BrI5NaRb2Rh (Cm) was studied in TASK (remark: doubtful), where its hole effective mass (harmonic mean over directions) equals 4.038 mₑ.
KBaAs (F-43m) was studied in TASK (remark: doubtful), where its hole effective mass (harmonic mean over directions) equals 1.498 mₑ.
Within r2SCAN, Cd5MgS4Te2 (Pmm2) is found to have a hole effective mass (harmonic mean over directions) of 0.360 mₑ and a highest Gamma-point phonon wavenumber of the calculated cell of 331.0 cm^-1.
CsGeO6I (P312) was studied in MS0, where its hole effective mass (harmonic mean over directions) equals 2.505 mₑ.
ordered AgTe0.25S1.75 (P1) was studied in PBEsol+D3(BJ) (remark: doubtful), where its hole effective mass (harmonic mean over directions) equals 0.705 mₑ.
ordered TeOI3.5Br0.5 (P1) was studied in r2SCAN+rVV10 (remark: doubtful), where its hole effective mass (harmonic mean over directions) equals 0.769 mₑ.
Cd3Hg3Se2Te4 (Cm) was studied in r2SCAN+rVV10 (remark: doubtful: the gap is so narrow that the bands may be inverted), where its hole effective mass (harmonic mean over directions) equals 0.075 mₑ.
Within OFR2, Cu2MgGeSe4 (I-42m) (remark: doubtful: the gap is so narrow that the bands may be inverted) is found to have a hole effective mass (harmonic mean over directions) of 0.170 mₑ.